Computed values

According to r2SCAN, Mg2Ir2Al (Immm, no. 71) has an iridium 5d occupation number per atom of 8.5, a normalized first moment of the occupied Ir 5d projected density of states about E_F of -2.52 eV, an aluminum 3p occupation number per atom of 2.4 and a normalized first moment of the occupied Al 3p projected density of states about E_F of -3.71 eV.

At the r²SCAN+rVV10 level, CsGdHgTe3 (Cmcm, no. 63) shows a cesium 5p occupation number per atom of 6.0, a mean energy of the filled cesium 5p states measured from the valence band edge of -8.61 eV, a gadolinium 5d occupation number per atom of 1.9, a gadolinium 4f occupation number per atom of 7.1, a mean energy of the filled gadolinium 4f states measured from the valence band edge of -5.31 eV and a mercury 5d occupation number per atom of 9.9.

According to r2SCAN, Y6In2C (Fm-3m, no. 225) has an yttrium 4d occupation number per atom of 2.0, a normalized first moment of the occupied Y 4d projected density of states about E_F of -1.78 eV, an indium 5s occupation number per atom of 1.2, a normalized first moment of the occupied In 5s projected density of states about E_F of -5.77 eV, an indium 5p occupation number per atom of 2.6 and a normalized first moment of the occupied In 5p projected density of states about E_F of -1.72 eV.

According to r2SCAN, CaTi3O7 (Pnma, no. 62) has a titanium 3d occupation number per atom of 2.0, a mean energy of the filled titanium 3d states measured from the valence band edge of -2.48 eV, an oxygen 2p occupation number per atom of 4.9 and a mean energy of the filled oxygen 2p states measured from the valence band edge of -1.91 eV.

At the r2SCAN level, Si3C (P-4m2, no. 115) shows a silicon 3p occupation number per atom of 2.6, a normalized first moment of the occupied Si 3p projected density of states about E_F of -4.85 eV, a carbon 2p occupation number per atom of 3.6 and a normalized first moment of the occupied C 2p projected density of states about E_F of -5.13 eV.

According to r2SCAN, Yb4Ni6Al23 (C2/m, no. 12) has an ytterbium 5d occupation number per atom of 2.4, a normalized first moment of the occupied Yb 5d projected density of states about E_F of -3.05 eV, an ytterbium 4f occupation number per atom of 13.7, a normalized first moment of the occupied Yb 4f projected density of states about E_F of -0.38 eV, a nickel 3d occupation number per atom of 8.9 and a normalized first moment of the occupied Ni 3d projected density of states about E_F of -2.64 eV.

At the r2SCAN level, Ag5MnSe5 (C2/m, no. 12) shows a silver 4d occupation number per atom of 9.8, a normalized first moment of the occupied Ag 4d projected density of states about E_F of -4.14 eV, a manganese 3d occupation number per atom of 5.3, a normalized first moment of the occupied Mn 3d projected density of states about E_F of -3.46 eV, a selenium 4p occupation number per atom of 4.8 and a normalized first moment of the occupied Se 4p projected density of states about E_F of -3.20 eV.

According to r2SCAN, ScZrSnC (P63mc, no. 186) has a scandium 3d occupation number per atom of 1.8, a normalized first moment of the occupied Sc 3d projected density of states about E_F of -2.19 eV, a zirconium 4d occupation number per atom of 2.9, a tin 5s occupation number per atom of 1.5, a normalized first moment of the occupied Sn 5s projected density of states about E_F of -7.30 eV and a tin 5p occupation number per atom of 2.8.